DFT results

* GaAlAsSb [P3m1, #156], with -2% equibiaxial strain parallel to (0001) in the ordered crystal's frame: DFT (LDA) cell length a 4.034 angstrom, lattice constant c 6.878 angstrom
* yttrium silver fluoride (YAgF4) [R-3m, #166], (11-20) surface, t_film = 4.0 Å: SevenNet-l3i5 (machine-learned potential) surface energy γ 0.2 J/m2
* Ru2Pt2NiAl5 intermetallic [P4mm, #99], (1 1 0) surface, t_film = 6.5 Å: DFT-r2SCAN density of states N(E) averaged over approximately EF ± 0.2 eV 0.421 states/eV per atom
* CoNi3SiGe3 [Pm, #6]: r²SCAN+rVV10 density of states N(E) averaged over approximately EF ± 0.4 eV 0.316 states/eV per atom
* tungsten molybdenum nitride (WMoN2) [P3m1, #156], (11-20) surface, t_film = 5.8 Å: DFT-PBEsol average nearest-neighbor distance ⟨dNN⟩ 1.953 angstrom, film thickness measured between the outermost atomic centers 4.641 angstrom, minimum interatomic distance 1.913 angstrom
* lithium silver fluoride (Li2AgF4) [C2/c, #15]: DFT-PBE cell length a 11.22 angstrom, b lattice parameter 5.947 angstrom, lattice constant c 5.095 angstrom, ∠(a, c) of the conventional cell 106.1 deg
* tungsten gallium sulfide (W4GaS8) [F-43m, #216], (0 0 1) surface, t_film = 14.7 Å: DFT-PBE work function φ 4.6 eV
* WCu intermetallic [Cmme, #67], (1 1 0) surface, t_film = 10.2 Å: DFT-PBE (remark: doubtful: it includes the strain energy of another functional's geometry) surface energy γ 2.4 J/m2